ZnPd2Mg (Fm-3m, No. 225) | optB88-vdW | formation energy from the elements: -0.66 eV/atom
Cu2Rh4Sc2B (I4/mmm, No. 139) | MS0 (remark: doubtful: it includes the strain energy of another functional's geometry) | formation energy from the elements: -0.70 eV/atom
C4H5N2O3P (P2_1/c, No. 14) | r²SCAN+D3(BJ) | unit-cell edge length a: 7.675 Å | b lattice parameter: 11.26 Å | unit cell dimension c: 7.185 Å | mass per unit volume: 1.713 g/cc | average nearest-neighbor distance: 1.176 Å | lattice parameter β (conventional cell): 90.44 °
AuPtO2 (P2/m, No. 10) | vdW-DF2 | Debye temperature from elastic constants: 209.7 K
C7H3ClN2O2 (P-1, No. 2), uniaxial [010] strain of -0.8% | HSE06+D3 | calculated smallest valence-to-conduction band gap at the same k-point: 3.934 eV
Pt3FeY2Si4 (P-4m2, No. 115) | WC | calculated band gap: 0.00 eV
AlAu2Pd3 (Cmmm, No. 65) | PET-OMat-S (machine-learned potential) | volume per atom: 15.9 Å^3/atom
AuBa2O2F (R-3m, No. 166) | PBEsol | total (electronic + ionic) dielectric constant: 14.1
In3BN2P2 (P3m1), -1.2% biaxial strain in the (0001) plane | PBEsol | calculated band gap: 0.00 eV
AlCoPt (P6_3/mmc, No. 194) | HSE06 | calculated band gap: 0.00 eV
C10H7Sb3 (P-1), at 1.5 GPa | rVV10 | unit-cell edge length a: 7.421 Å | b lattice parameter: 7.478 Å | mass per unit volume: 3.035 g/cc | average nearest-neighbor distance: 1.357 Å | d_min(C–first shell): 1.088 Å | d_max from C to its first coordination shell: 1.435 Å
Al4Co3Pt (P4/mmm, No. 123), uniaxial [110] strain of +1.5% | MVS | N(E) within ~0.2 eV of E_F: 0.366 states/eV per atom
Cu3Al4Co (P3m1, No. 156) | PBEsol | mass per unit volume: 5.674 g/cc | average nearest-neighbor distance: 2.500 Å | unit-cell edge length a: 2.745 Å | unit cell dimension c: 16.04 Å | mean bond length between the Al site and its 12 nearest neighbours: 2.669 Å
C10H6Cl2N2S2 (P-1, No. 2), at 2 GPa | LDA | calculated band gap: 2.28 eV
LiBSe2 (I-42d, No. 122) | LDA | calculated band gap: 1.69 eV
Hg2U (P6/mmm, No. 191) | PBEsol | wavenumber of the lowest-lying optical phonon at the Brillouin zone centre (negative if imaginary): 48.54 cm-1